crystal; case; theory; remark; result
(2×1)-reconstructed Si(100) surface with each dimer atom capped by a single H; "etch step H(g) → H (on the site's neighbour Si), with none of the surface's bonds parted, though Si-Si is stretched to 2.9 Å (the first reaction of H• near the C-Si back bond of (*Si)2(*SiH)CH; C in place of the reacting Si atom), in-plane cell area of 1.18 nm²"; HSE06-D3(BJ)//r²SCAN+rVV10 with a CCSD(T) cluster correction; not checked against measurements; reaction energy (from the separated reactants to the product) -0.94 eV
the reaction IrCp(CO)2* + O* → Ir(CO)2* + cyclo[CH(O)CHCHCHCH]* on Ir(100); -; r²SCAN+rVV10//rev-vdW-DF2; "this method puts whole depositions too far uphill; an adsorbate's ring lies on the surface, and has nearly left its metal"; reaction energy (each species adsorbed separately) 0.08 eV
dissociation of Mo(HCl)(NH2)Cl4* into Mo(NH2)Cl4* and HCl* on Mo/N-terminated β-Mo2N(001); -; RPBE//rev-vdW-DF2; this method puts whole depositions too far uphill; reaction energy (each species adsorbed separately) -1.88 eV
loss of one I atom from adsorbed SiHI2 to the surface, forming SiHI* and I*, on Si-terminated Mo5Si3(110); -; optB88-vdW//rev-vdW-DF2; not checked against measurements; reaction energy (each species adsorbed separately) -0.58 eV
dissociation of adsorbed CH3N(CH3)CHCH into adsorbed CH3N(CH2)CHCH and H on the Co/Si-terminated CoSi2(110) surface; -; rev-vdW-DF2; not checked against measurements; reaction energy (each species adsorbed separately) 0.16 eV
reaction Rh(acac)(cod)* → Rh(CH3C(O)CHC(CH2)O)(cod)* + H* on Rh(100); acac: acetylacetonate, cod: 1,5-cyclooctadiene; r²SCAN+rVV10//rev-vdW-DF2; "this method puts whole depositions too far uphill; a bond is so stretched that an adsorbate may be little more than its pieces"; reaction energy (each species adsorbed separately) -0.35 eV
surface reaction AlH(CH3)2* + CuI* → AlH(CH3)2I* + Cu* on an Al/Cu-terminated θ-CuAl2(101) slab; -; optB88-vdW//rev-vdW-DF2; "this method puts whole depositions too far uphill; a bond is so stretched that an adsorbate may be little more than its pieces"; reaction energy (each species adsorbed separately) -0.05 eV
reaction (EtCp)* → cyclo[C(CHCH3)CHCHCHCH]* + H* on Al-terminated Ni2Al3(10-11); -; optB88-vdW//rev-vdW-DF2; not checked against measurements; reaction energy (each species adsorbed separately) -0.30 eV
CH3OH* → CH3O* + H* on Mo(321) already carrying 10.8 × 10¹⁴ F adatoms/cm²; A = 1.11 nm²; r²SCAN+rVV10//rev-vdW-DF2; not checked against measurements; reaction energy (each species adsorbed separately) -1.03 eV
reaction Ru(chd)(CO)3* → Ru(cyclo[CH2CHCHCHCHCH])(CO)3* + H* on Al/Ru-terminated RuAl(110); chd: 1,3-cyclohexadiene; RPBE//rev-vdW-DF2; "this method puts whole depositions too far uphill; a ligand is bound by another atom than usual"; reaction energy (each species adsorbed separately) 0.16 eV
fivefold-coordinated site on the α-AlF3 (01-12) surface; "ligand transfer F* + AlCl(CH3)2 → Cl* + AlF(CH3)2, which hands Cl to a top Al atom (originally bonded to 5 F; already with 1 Cl in place of as many F), cell area 1.92 nm²"; ωB97M-V//r²SCAN+rVV10; "not checked against measurements; other bonds change too; the ligand ends on another atom"; reaction energy (from the separated reactants to the separated products) 0.23 eV
α-cristobalite SiO2(101) surface with 4.9 single silanol groups/nm²; "reaction O-AlEt2* + OH → O-AlEt(CH2CH2)* + H2O (hydrogen abstraction by a radical; following O-H* + AlEt3 → O-AlEt2* + C2H6; the grafted Al is bonded to one O and one OH of the surface), simulation cell of area 1.63 nm²"; RPBE//r²SCAN+rVV10; not checked against measurements; "reaction energy (from the separated reactants to the separated products) -1.01 eV; reaction energy (from the separated reactants to the adsorbed products, before desorption) -1.25 eV; desorption energy of the gaseous product 0.23 eV"
SiH4* → SiH3* + H* on a RuSi(110) slab (CsCl type, Ru/Si-terminated) with a preadsorbed Cl coverage of 8.2 nm⁻²; A = 0.97 nm²; optB88-vdW//rev-vdW-DF2; "not checked against measurements; the surface itself rearranges; the layer rearranges into a lower form than its reference; the layer has a lower arrangement that the search missed; the search may have missed a lower arrangement of the layer"; reaction energy (each species adsorbed separately) 0.27 eV
organosilicate glass (SiCOH) with CH2 as a quarter of its bridges (modelled as Si32C16O48H32); reaction Si-C + CH3OH → Si-OCH3 + H-C of one molecule with one Si-C bond, lowest found in a search over such bonds; PBE0-D3(BJ) on r²SCAN+rVV10 geometries; "the same calculation in r2SCAN+rVV10 missed its lab check on reaction energies; the glass is a bond-switching model"; reaction energy (from the free gas and the empty glass, negative if favourable) -1.28 eV
elementary step cyclo[C(O)CH2CH2CCHCH2CH2CH]* → cyclo[C(O)CCH2CH2CHCCH2CH2]* + H* on the Pt(111) surface; -; rev-vdW-DF2; not checked against measurements; reaction energy (each species adsorbed separately) -0.11 eV
reaction Ti(N(CH3)2)3(Cp)* → Ti(N(CH3)2)2(Cp)* + N(CH3)2* on Si/Ti-terminated C54-TiSi2(131) (axes a < b < c); -; rev-vdW-DF2; "this method puts whole depositions too far uphill; an adsorbate's ring lies on the surface, and has nearly left its metal"; reaction energy (each species adsorbed separately) -2.17 eV